[PBE+D3(BJ)] Janus PtSSe (space group P3m1), two-dimensional (2D) nanosheet, 3L: cleavage energy = 0.74 J/m^2
[MACE-MPA-0 (machine-learned potential)] HfNb2CN2 (space group P-3m1) (remark: without LO-TO splitting): highest optical phonon frequency at Γ = 515 cm-1
[MACE-MPA-0 (machine-learned potential)] monoclinic NiPt2Pd3Si3 (space group Pm): volume per atom = 14.0 Å³/atom
[PBE] monoclinic Y2GeSiO7 (space group Cm), N-for-O substitution (site 5 of 5), 1 out of 21: substitutional energy = 5.15 eV
[PBEsol] cubic In3La (111) (space group Pm-3m), film 11.1 angstroms in thickness: DOS within ~0.2 eV of EF = 0.549 states/eV per atom
[MACE-MPA-0 (machine-learned potential)] rhombohedral InLiO2 (11-20) (space group R-3m), film 9.5 angstroms in thickness: surface energy = 1.33 J/m^2
[PBE] rhombohedral AgAu (10-10) (space group R-3m), film 6.8 angstroms in thickness: work function φ = 4.78 eV
[optB88-vdW] trigonal WTaS3Se (space group P3m1): DOS within ~0.4 eV of EF = 0.345 states/eV per atom
[HSE06@PBE] trigonal HgCd2S2Se (11-20) (space group P3m1), film 4.3 angstroms in thickness: ionization energy = 6.39 eV
[PBEsol+SOC] rhombohedral Sb (0001) (space group R-3m), film 14.7 angstroms in thickness (remark: doubtful: the k-mesh, or the interpolation on it, may be too coarse): DOS within ~0.2 eV of EF = 0.134 states/eV per atom
[HSE06@PBE] orthorhombic ordered Hf0.5Zr0.5O2 (100) (space group Pmmn), film 7.1 angstroms in thickness: E_vac − E_CBM = 1.59 eV
[HSE06@PBE] SnGeSb4Te8 (space group C2/m) (remark: doubtful: the step to a band edge, which was taken from another method's bands, may not hold here): computed minimum direct energy gap = 0.278 eV
[PBEsol] cubic SnTiBa2O6 (space group Fm-3m), neutral Ba vacancy, 30-atom supercell, elemental reference states (remark: doubtful): defect formation energy = 9.20 eV
[PBE] orthorhombic BiSbTe3 (100) (space group Immm), film 6.8 angstroms in thickness: surface energy = 0.18 J/m^2
[HSE06@PBE] wurtzite CdS (space group P63mc), neutral S vacancy, 36-atom cell: computed maximum gap around the Fermi energy = 2.479 eV, computed gap between the highest occupied and lowest unoccupied levels = 2.479 eV; vs expt.: undoped CdS (wurtzite, P63mc): band gap = 2.42 eV (at Γ)
[MACE-MPA-0 (machine-learned potential)] InScGaAlO6 (space group R3): stiffness matrix element C44 = 81.06 GPa, maximum zone-centre vibrational frequency of the computational cell = 645.6 cm-1, ΔE_mix vs. R3 InGa2AlO6 and R3 InSc2AlO6 = 7.288 meV atom⁻¹, νH = 0.303, longitudinal sound velocity vl (polycrystalline) = 7.391 km/s, isotropic aggregate VS = 3.931 km/s